Simulation summary

Crystal, Symmetry, Method, Remark, Formation energy [eV per atom], experiment
AlCuSSe, "P-4, no. 81", DFT (LDA), doubtful: it includes the strain energy of another functional's geometry, -0.76, -
Mn2SiTa, "Fm-3m, no. 225", optB86b-vdW, doubtful: it includes the strain energy of another functional's geometry, -0.43, -
Hf2Se8SnV, "P2/m, no. 10", r²SCAN+rVV10, not the ground state; doubtful: it includes the strain energy of another functional's geometry, -1.03, -
Ag4Hf2S4SeTe, "Cm, no. 8", DFT (r2SCAN), -, -0.82, -
Ba4Bi5PbSn, "Pm, no. 6", SG4, doubtful: it includes the strain energy of another functional's geometry, -0.67, -
Ru3CoNiAl5, P4mm, DFT-PBEsol, -, -0.65, -
AgBr3ClRb2, "Amm2, no. 38", BEEF-vdW, -, -1.35, -
Br4I2K2Ti, "C2/m, no. 12", DFT (r2SCAN), -, -1.66, -
Ge5Si7, Pmm2, DFT (r2SCAN), -, 0.01, -
Sb3Ti5, "I4/mcm, no. 140", PET-OMat-S (machine-learned potential), -, -0.46, -
IrCoAl2, P4/mmm, DFT-PBEsol, -, -0.77, -
Ti6NbVCo8, I4/mmm, DFT-PBEsol, -, -0.32, -
In4TaTi5, "P4/mmm, no. 123", PET-OMat-S (machine-learned potential), -, -0.11, -
PdV, "P4/nmm, no. 129", hybrid DFT (HSE06), doubtful: it includes the strain energy of another functional's geometry, -0.26, -
In2Te3, R-3c, r²SCAN+D3(BJ), doubtful: it includes the strain energy of another functional's geometry, -0.34, In2Te3 (F-43m): formation enthalpy = -191.7 kJ/mol
AgAuTe, "C2/m, no. 12", SCAN+rVV10, doubtful: it includes the strain energy of another functional's geometry, -0.09, -
Mg3O4Zn, "Imm2, no. 44", mBEEF, doubtful: it includes the strain energy of another functional's geometry, -2.61, -
CdPb2SnTe4, "R3m, no. 160", DFT-PBEsol, -, -0.32, -
Cu2GaNi3, "Cmmm, no. 65", DFT (r2SCAN), -, -0.14, -
C3Cr2Hf2, "C2/m, no. 12", DFT (r2SCAN), -, -0.59, -
CaLa2O2RhS4, "P-1, no. 2", DFT (r2SCAN), -, -2.15, -
K2SiF2Br2Cl2, Fmmm, DFT-PBEsol, -, -2.01, -
La8PSbTe6, "C2/m, no. 12", PET-MAD-S 1.6 (machine-learned potential), -, -1.83, -
Cd5SeTe4, "I-4m2, no. 119", MACE-MPA-0 (machine-learned potential), -, -0.51, -
GeRuSi, "P4/nmm, no. 129", DFT (r2SCAN), -, -0.27, -
AlClHgS, "P3m1, no. 156", DFT (r2SCAN), doubtful: it relaxed to a cell whose proportions differ from the given one's by over 8%, -1.08, -
FrSnTe3, "P-1, no. 2", r²SCAN+D3(BJ)-ATM, -, -0.57, -
CaLaAgTe3, P21/m, optB86b-vdW, doubtful: it includes the strain energy of another functional's geometry, -1.26, -
Ca3Hf2N6Ta, "C2/m, no. 12", DFT-PBEsol, -, -1.61, -
As2Cs2Ga2O, "C2/m, no. 12", WC, -, -0.97, -
Cu2S3Sn, "Fdd2, no. 43", mBEEF, doubtful: it includes the strain energy of another functional's geometry, -0.35, "Cu2S3Sn (phase not stated): formation enthalpy = -242.6 kJ/mol (298 K, EMF)"
Pd3Te4, R-3m, DFT (r2SCAN), doubtful: two programs disagree under PBEsol, -0.34, -